orthorhombic MoFeAs in No. 62
functional: r²SCAN
total magnetic moment per atom: 0.00 μ_B/atom

BaGa2TeO6 in C2/c
functional: r²SCAN shifted to the HSE06 gap
refractive index nb at 589 nm: 1.86
refractive index n at 20° from [100] (λ = 589 nm): 1.90
index of refraction at 589 nm for light polarized 37° from the c-axis: 1.98

rhombohedral Al2Ti5N3 in No. 166
functional: r²SCAN
stiffness matrix element C11: 355 GPa
stiffness matrix element C12: 85.6 GPa
stiffness matrix element C13: 105 GPa
stiffness matrix element C33: 335 GPa
stiffness matrix element C44: 140 GPa
stiffness matrix element C14: -9.8 GPa

monoclinic C7H2Br2FN in No. 14
functional: r²SCAN
r2SCAN Eg w/o SOC: 3.41 eV

tetragonal DyCu2Ge2 in No. 139
functional: r²SCAN
K0: 113 GPa

C11H15NO2 in P21
functional: r²SCAN+rVV10
Pugh's ratio B/G: 2.45
longitudinal sound velocity: 4.02 km s⁻¹
vt: 2.07 km s⁻¹
Debye-averaged speed of sound: 2.32 km s⁻¹
ΘD: 342 K
minimum lattice thermal conductivity: 1.1 W/(m K)

monoclinic Pd8Ge2Sb in No. 12
functional: r²SCAN
number of electrons in occupied 4d states per Pd atom: 9.3
mean energy of the filled palladium 4d states measured from the Fermi level: -3.03 eV
number of electrons in occupied 4s states per Ge atom: 1.4
mean energy of the filled germanium 4s states measured from the Fermi level: -9.53 eV
number of electrons in occupied 4p states per Ge atom: 2.7
mean energy of the filled germanium 4p states measured from the Fermi level: -4.39 eV

triclinic Cs2Li2GeS4 in No. 2
functional: r²SCAN+rVV10
centre of gravity of the occupied S 3p states with respect to the top of the valence band: -1.37 eV

Ni5InSe in P4/mmm
functional: r²SCAN
shortest Ni–Se bond length: 2.35 angstrom
shortest Ni–In bond length: 2.62 angstrom
Ni–Ni nearest-neighbor distance: 2.62 angstrom

orthorhombic La5Zn2N2 in No. 46
functional: r²SCAN+rVV10
maximum ρλ over the transport axes: 84.5 ×10⁻¹⁶ Ω m²

orthorhombic YMnAl in No. 74
functional: r²SCAN
real part of the dielectric function at 633 nm: -3.9
imaginary part of the dielectric function at 633 nm: 16

orthorhombic MnFe5Ni6 in No. 65
functional: r²SCAN
calculated band gap: 0.00 eV

Na3FeF6 in P21/c
functional: r²SCAN+U
average iron spin moment with its induced spin polarisation included: 5 μB

monoclinic BaAu11Ga in No. 12
functional: r²SCAN
N(EF) with SOC: 0.27 per eV per atom

orthorhombic Y5Ir2Te2 in No. 64
functional: r²SCAN+rVV10
calculated band gap: 0.00 eV

Au2AgAl in I4/mmm
functional: r²SCAN
average QTAIM atomic volume of Au: 21.7 Å^3
average QTAIM atomic volume of Ag: 15.2 Å^3
average QTAIM atomic volume of Al: 8.3 Å^3

monoclinic C23H15BrO in No. 4
functional: r²SCAN+rVV10
calculated Eg (direct): 2.58 eV

CaMnSe2 in R-3m
functional: HSE06
calculated band gap: 2.81 eV

rhombohedral RbTbIn2I6 in No. 146
functional: r²SCAN+rVV10
number of electrons in occupied 4p states per Rb atom: 6.0
centre of gravity of the occupied Rb 4p states with respect to the top of the valence band: -10.85 eV
number of electrons in occupied 5d states per Tb atom: 1.8
number of electrons in occupied 5s states per In atom: 1.9
centre of gravity of the occupied In 5s states with respect to the top of the valence band: -2.84 eV
number of electrons in occupied 5p states per In atom: 1.0

rhombohedral Na3Np3HfS8 in No. 166
functional: r²SCAN shifted to the HSE06 gap
n∞: 2.57
ε_inf: 6.62
refractive index n (λ = 589 nm): 3.08
optical anisotropy Δn in the long-wavelength limit: 0.576
double refraction for 589 nm light: 1.114
direct absorption onset at α = 1 μm⁻¹: 1.30 eV

Y2MgRu2 in P4/mbm
functional: r²SCAN
EFG Vzz (Y): 6.35 ×10²¹ V/m²
(Vxx − Vyy)/Vzz at the Y site: 0.99
EFG Vzz (Mg): 2.69 ×10²¹ V/m²
(Vxx − Vyy)/Vzz at the Mg site: 0.00
Mg quadrupolar coupling constant CQ (absolute value): 12.9 MHz
frequency of the uppermost Mg NQR line: 3.88 MHz

Chevrel-phase MgMo3Se4 in No. 2
functional: r²SCAN shifted to the HSE06 gap
refractive index n at 46° from [100] (λ = 589 nm): 4.07
index of refraction at 589 nm for light polarized 25° from the c-axis: 4.39
refractive index at 589 nm in a direction 30° from the b axis: 4.71

orthorhombic TaNiTe5 in No. 63
functional: r²SCAN+rVV10
colour parameter L*: 72
a* value: 2
colour coordinate b*: 7
C*: 7

rhombohedral Ca6In5N in No. 167
functional: r²SCAN
heat of formation: -0.65 eV per atom

Sn2As2Se5 in P-3m1
functional: r²SCAN+rVV10
shortest As–Se bond length: 2.65 angstrom
shortest Sn–Se bond length: 2.91 angstrom

orthorhombic SrPb2NpO8 in No. 65
functional: r²SCAN
total magnetic moment per atom: 0.00 μ_B/atom

orthorhombic BaMgGaAl2 in No. 44
functional: r²SCAN
number of electrons in occupied 5p states per Ba atom: 5.9
mean energy of the filled barium 5p states measured from the Fermi level: -13.42 eV
number of electrons in occupied 4s states per Ga atom: 1.3
mean energy of the filled gallium 4s states measured from the Fermi level: -6.34 eV
number of electrons in occupied 4p states per Ga atom: 2.9
mean energy of the filled gallium 4p states measured from the Fermi level: -2.06 eV

hexagonal NiTa3S6 in No. 182
functional: r²SCAN
S quadrupolar coupling constant CQ (absolute value): 6.96 MHz
frequency of the uppermost S NQR line: 3.58 MHz

orthorhombic La12GaSi5 in No. 71
functional: r²SCAN
width of the hyperbolic region: 0.00 eV
average interband dielectric loss factor ε″ over the 800–2500 nm band: 40

orthorhombic Sr3Ir3Ga8 in No. 71
functional: r²SCAN
Sr-4d N(EF) per eV per Sr atom: 0.33
Ir-5d N(EF) per eV per Ir atom: 0.62
Ga-4s N(EF) per eV per Ga atom: 0.039
Ga-4p N(EF) per eV per Ga atom: 0.34

Fe3IrPt2 in P4/mmm, 193Ir Mössbauer spectrum
functional: r²SCAN
Ir isomer shift relative to Ir metal: 0.62 mm/s

rhombohedral SrCu3S3 in No. 148
functional: r²SCAN
real part of the dielectric function at 633 nm: 4.6
imaginary part of the dielectric function at 633 nm: 0.99